With PBE0-D3(BJ)//ωB97X-D3(BJ), we obtain for the gas-phase abstraction Ru(PhEt)(chd) + F → Ru(cyclo[C(CHCH3)CHCHCHCHCH])(chd) + HF (PhEt: ethylbenzene, chd: 1,3-cyclohexadiene) (remark: the same calculation in ωB97M-V missed its lab check on activation energies) an enthalpy of activation at 298 K (doublet pathway, from separated reactants) of -172.6 kJ mol⁻¹. Calculations on Ge+Ce co-substituted Hf₀.₅Zr₀.₅O₂ with the tetragonal P42/nmc structure (cation-site fractions: 3.12% Ge, 3.12% Ce) (cell and ions relaxed to zero stress, single Hf₁₅Zr₁₅GeCeO₆₄ SQS cell) with DFT-LDA (remark: not checked against measurements) yield an average ion-clamped dielectric constant ε∞ of 5.47. Calculations on the gas-phase dissociation La(OH)(OEt)2 → La(OEt)2 + OH with CCSD(T)//ωB97X-D3(BJ) (remark: not checked against measurements) yield a 0 K bond dissociation energy of 5.14 eV. With HSE06 hybrid DFT, we obtain for the O-O pair (Oᵢ–Oᵢ) in ferroelectric orthorhombic hafnium(IV) oxide (charge -1, spin 1/2, about C1 symmetry, nucleus: O with 1 O at 2.01 Å and 3 Hf at 2.05 to 2.29 Å, part of the defect, 2.01 Å from the atom with the most spin) (remark: this charge is never the stable one; the electron may be partly the host's own) a ¹⁷O isotropic hyperfine coupling constant of -87.4 MHz, an anisotropic ¹⁷O hyperfine coupling constant b (A∥ = a + 2b) of -61.3 MHz, an oxygen-17 quadrupole coupling constant (QCC) of -6.05 MHz, an asymmetry of the EFG tensor of 0.43, a Voronoi spin population of the atom of 0.368 electrons and a PAW-sphere s spin population of the atom of 0.013 electrons. With PBEsol on r²SCAN geometries, we obtain for the recoil ejection of Si from the surface of α-cristobalite SiO2(101) with 4.9 single silanols per nm², then modified (OH replaced by Cl: 1.2 per nm²) (Si atom 2.77 Å below the topmost atom, with 4 Si-O bonds to the surface, recoil along the outward surface normal, 1.63 nm² cell, 0 K) (remark: not checked against measurements) an energy required to fully detach neutral Si without re-optimisation of any atomic positions of 21.85 eV. Calculations on the O atom (of those within 4 Å) whose 1s level changes most at an O vacancy holding one H (charge +1) in amorphous indium gallium zinc oxide with an atomic ratio of In:Ga:Zn = 2:1:3 with LAK ΔSCF on r²SCAN geometries (remark: not checked against measurements; a learned potential made the glass; some sites include a lasting rearrangement of the glass) yield an intersite spread in the chemical shift of the O 1s photoelectron binding energy (1σ, 21 sites) of 0.39 eV. With r2SCAN meta-GGA, we obtain for a Zn atom (bonded to 4 O; 2.89 Å from the defect) at interstitial H (charge +1; as a hydroxyl; nearest metals In at 2.6 Å, In at 2.6 Å, In at 2.7 Å, Zn at 2.8 Å and Zn at 2.9 Å) in In-Zn-O in the amorphous phase (In:Zn at. ratio 2:1) (remark: such values missed their lab check; a learned potential made the glass) a zinc-67 quadrupolar coupling C_Q of 28.8 MHz and an asymmetry ηQ of the quadrupole coupling tensor of 0.59. Calculations on layered hexagonal (held flat) Al0.67Sc0.33N with As on 4.17% of the anion sites (stress-free, one quasi-random Al32Sc16N46As2 cell) with r2SCAN meta-GGA (remark: not checked against measurements) yield an energy above the wurtzite phase of 159.2 meV per formula unit. Calculations on a Cl atom (bonded to Ta, and to Ta of the surface; one of 4 alike) of intact adsorbed TaCl5 on clean, distorted cubic TaN(100) surface (at a coverage of 0.65/nm²) with RPBE ΔSCF on r²SCAN+rVV10 geometries (remark: not checked against measurements; the thin slab distorts; the surface is metastable, as it has a lower form; the slab is probably too thin, so it may be 0.4 eV off) yield a ΔEB(Cl 2p3/2) + Φ(adsorbate-free surface), relative to the average over 5 Cl bonded to Ta in gaseous TaCl₅ of -3.24 eV. Calculations on gaseous RhF(OH) (name: fluoro(hydroxo)rhodium) with G0W0@ωB97X-D3(BJ)//ωB97X-D3(BJ) (remark: not checked against measurements) yield a binding energy of occupied level 1 counted down from the HOMO, degenerate levels counted once of 10.1 eV, a binding energy of occupied level 2 counted down from the HOMO, degenerate levels counted once of 10.3 eV, a binding energy of occupied level 3 counted down from the HOMO, degenerate levels counted once of 10.8 eV, a binding energy of occupied level 4 counted down from the HOMO, degenerate levels counted once of 11.3 eV, a binding energy of occupied level 5 counted down from the HOMO, degenerate levels counted once of 11.8 eV and a binding energy of occupied level 6 counted down from the HOMO, degenerate levels counted once of 12.0 eV. Calculations on an MFM capacitor at V = 0 (film: Pca21 HfO₂ (001), both electrodes: Mo (110)) (film of 8 cation layers, bcc Mo adopting the film's in-plane lattice, abrupt interfaces, one polarization domain, polarization with cubic fluorite as the zero, top-interface outermost cations each with 1/2 O less and 1/2 N more, P oriented toward the top interface) with PBEsol on r²SCAN+rVV10 geometries (remark: not checked against measurements) yield an out-of-plane electric field Ez inside the film (negative if antiparallel to P) of -1.3 MV/cm. With r2SCAN meta-GGA, we obtain for the H-Ge pair (Hᵢ–Ge_Y) in cubic yttrium sesquioxide (Ia3̄) (global-minimum configuration found for each charge state) (remark: not checked against measurements) a lowest eigenvalue of the elastic dipole tensor in charge state 0 (positive for lattice expansion) of 4.0 eV, a P2 (q = 0), elastic dipole tensor eigenvalue with P1 ≤ P2 ≤ P3 (positive for expansion) of 6.7 eV and a largest principal value of the elastic dipole tensor in charge state 0 (positive for lattice expansion) of 8.9 eV. With r²SCAN+rVV10 + harmonic transition-state theory on rescaled r²SCAN geometries and vibrations, we obtain for Fᵢ migration in niobium(III) nitride (P6̄m2) (along the slowest direction, in the (001) plane) (remark: not checked against measurements) a log₁₀ D (D in m²/s) at 100 °C of -65.3, a log₁₀ D (D in m²/s) at 400 °C of -38.7, a log₁₀ D (D in m²/s) at 800 °C of -26.4, an effective activation energy of diffusivity, −kB d(ln D)/d(1/T), at 400 °C of 4.41 eV and a log10 D0 (D0 in m²/s, T = 400 °C) of -5.7. With harmonic transition-state theory on r²SCAN+rVV10//rev-vdW-DF2, we obtain for HCOOH* → CHOH* + O* on Ru(0001) with 1.9 chd per nm² (1.59 nm² cell, chd: 1,3-cyclohexadiene) (remark: the same calculation in rev-vdW-DF2 missed its lab check on clean surfaces' barriers; an adsorbed state may be short-lived) a log10 of the site-normalized backward rate constant in s⁻¹ at unit coverages, 300 °C of -0.1. With rev-vdW-DF2, we obtain for Cu(iPr-amd) adsorbed on Al-terminated θ-CuAl2(001) precovered with 5.5 C2H5 per nm² (1.83 nm² cell, iPr-amd: N,N'-diisopropylacetamidinate) (remark: the surface itself rearranges; the layer rearranges into a higher form than its reference, and a lower one may exist; an adsorbed state may be short-lived) a net QTAIM charge on the adsorbate of -1.00 e, an adsorbate-induced work function change of -0.54 eV and a highest adsorbate normal-mode frequency (harmonic approximation) of 3140 cm⁻¹. With RPBE at r²SCAN's lattice, we obtain for the vacancy-B pair (VO–BMg) in periclase (magnesium monoxide) (q = 0, point group Cs) an average B–O bond length over 2 bonds to the defect B of 1.524 angstrom.